Computed values

Q: What does r2SCAN give for TaMn₃Al₂ intermetallic (I4/mmm)?
A: The magnetization M is 1.38 μ_B/atom.

Task: estimate the r2SCAN+U result for the potassium cobalt oxide K₅Co₃O₈ (I4̄).
Answer: formation enthalpy -1.34 eV/atom